Computed values

r2SCAN meta-GGA gives O incorporated on the P sublattice adjacent to O incorporated on the P sublattice in zinc-blende gallium monophosphide (space group F-43m) (charge +2, C2v symmetry, local vibrational mode: the 5th highest of 6 found about its light atoms, shared by the defect's O and O, in a phonon gap) (remark: its lab check passed, but had no case like this) an ω_harm of 296 cm-1 and a harmonic vibrational wavenumber after ¹⁶O → ¹⁸O substitution of both defect O atoms of 284 cm-1.
PBEsol at r²SCAN's lattice predicts that a B-site vacancy adjacent to H at an interstitial site in cubic boron monoarsenide (charge -2, nearly C3v symmetry, local vibrational mode: the only one, mainly a stretch of As-H) (remark: the structure may be metastable in r2SCAN; may depend on the cell's size and k-points) has an ω_harm of 1823 cm-1.
r2SCAN meta-GGA predicts that Li incorporated on the Ga sublattice adjacent to S incorporated on the O sublattice in β-gallium sesquioxide (charge +2, at a 6-fold site of Ga and a 4-fold site of O, C1 but nearly Cs symmetry, local vibrational mode: the highest of 2) (remark: its lab check passed, but had no case like this) has an ω_harm of 892 cm-1 and a harmonic frequency with ³⁴S substituted for the defect's ³²S of 886 cm-1.
r²SCAN+rVV10 gives a gain peak (mostly the C-C stretch of CH bonded to two C and Hf) in the infrared difference spectrum (after less before, reacting groups only, field normal to the surface, 20 cm-1 line width) of the step O-H* + HfCp2Me2 → O-Hf(C5H5)2Me* + CH4 on α-cristobalite SiO2(101) with 4.9 single silanols per nm² (1.6 nm² cell) (remark: such values missed their lab check in r2SCAN+rVV10; the product may have lower forms) a harmonic vibrational wavenumber ν̃ of 1154 cm-1.
rev-vdW-DF2 gives the band of the antisymmetric deformation of CH3 bonded to Al (4 modes per cell) at the reacting site before the step AlMe2* → AlMe* + Me* (earlier: AlMe3 monomer dissociates at its bond to Me) on bare amorphous InGaZnO4 (1.2 nm² cell) (remark: such values missed their lab check in r2SCAN+rVV10; one small patch, and a learned potential made the glass) an intensity-weighted average harmonic wavenumber of 1397 cm-1.
RPBE predicts that N incorporated on the Se sublattice in 2H-tungsten(IV) selenide (2H polytype, at the measured lattice, charge -1, C3v symmetry, local vibrational mode: the 3rd highest of 3, mostly of atoms other than the defect's N, in a phonon gap) (remark: its lab check passed, but had no case like this) has an ω_harm of 164 cm-1.
PBEsol at r²SCAN's lattice predicts that C incorporated on the O sublattice adjacent to Si incorporated on the Al sublattice in alpha-aluminum(III) oxide (charge +1, C1 symmetry, local vibrational mode: the only one, shared by the defect's C and Si) (remark: its lab check passed, but had no case like this) has an ω_harm of 935 cm-1.
RPBE at r²SCAN's lattice gives Al incorporated on the Y sublattice in cubic yttrium sesquioxide (space group Ia-3) (charge +2, C2 symmetry, local vibrational mode: the highest of 2, mainly a stretch of O-Al) (remark: its lab check passed, but had no case like this; may lie within the host's longitudinal optical band) an ω_harm of 625 cm-1.
DFT (PBEsol) predicts that the band of the scissor of CH2 bonded to C and Si (one mode per cell) at the reacting site after the step N-H* + Si(nPr)(OMe)3 → N-Si(nPr)(OMe)2* + MeOH on β-Si3N4(0001) (NH2: 6.0 nm⁻², NH: 6.0 nm⁻²) (1.5 nm² per periodic cell) (remark: such values missed their lab check in r2SCAN+rVV10; the product may have lower forms) has a harmonic vibrational wavenumber ν̃ of 1371 cm-1.
r2SCAN meta-GGA gives C on As's site next to Te on As's site in zinc-blende AlAs (space group F-43m) (charge 0, Cs symmetry, local vibrational mode: the 13th highest of 13 found about its light atoms, mostly of atoms other than the defect's C, in a phonon gap) (remark: its lab check passed, but had no case like this; further local modes may be missing) an ω_harm of 238 cm-1 and a harmonic frequency with ¹³C substituted for ¹²C at the defect C atom of 237 cm-1.
rev-vdW-DF2 predicts that the band of the rock of CH3 bonded to C (mixed with the C-C stretch of CH3 bonded to C; the 3rd highest in wavenumber of 8 such; 2 modes per cell) at the reacting site after the step SiH3(NiPr2) → SiH3* + NiPr2* on bare molybdenum (110) substrate (1.1 nm² per periodic cell) (remark: such values missed their lab check in r2SCAN+rVV10; the product may have lower forms) has an intensity-weighted average harmonic wavenumber of 916 cm-1.
HSE06 at r²SCAN's lattice gives Si incorporated on the La sublattice adjacent to an O-site vacancy in hexagonal lanthanum sesquioxide (space group P-3m1) (charge +3, at a 4-fold site of O, 6-fold site of O and a 4-fold site of O, C1 symmetry, local vibrational mode: the 3rd highest of 4, mainly a stretch of O-Si) (remark: its lab check passed, but had no case like this) an ω_harm of 793 cm-1.
DFT (PBEsol) gives the band of the antisymmetric Ge-Cl stretch of Cl bonded to Ge (2 modes per cell) at the reacting site after the step GeCl4(g) → GeCl3* + Cl* (at two bonded surface atoms (bare Si and bare Si)) on otherwise H-terminated Si(110) (1.3 nm² per periodic cell) (remark: the product may have lower forms) an intensity-weighted average harmonic wavenumber of 388 cm-1.
PBEsol at r²SCAN's lattice gives Mn incorporated on the Ga sublattice adjacent to Si incorporated on the Ga sublattice in hexagonal gallium mononitride (charge 0, Cs symmetry, local vibrational mode: the 3rd highest of 8, mainly a stretch of N-Si) (remark: may lie within the host's longitudinal optical band) an ω_harm of 745 cm-1.
PBEsol at r²SCAN's lattice predicts that Ca incorporated on the Zr sublattice adjacent to N incorporated on the O sublattice in m-zirconium(IV) oxide (charge +3, at a 3-fold site of O, C1 symmetry, local vibrational mode: the 2nd highest of 3, mainly a stretch of O-N) (remark: its lab check passed, but had no case like this; the structure may be metastable in r2SCAN) has an ω_harm of 1162 cm-1.
rev-vdW-DF2 predicts that the band of the antisymmetric C-H stretch of CH2 bonded to C and three Ru (one mode per cell) at the reacting site after the step ZnEt* → Zn* + Et* (earlier: ZnEt2 dissociates at its bond to Et) on bare ruthenium (0001) substrate (1.0 nm² per periodic cell) (remark: such values missed their lab check in r2SCAN+rVV10; the product may have lower forms) has a harmonic vibrational wavenumber ν̃ of 2324 cm-1.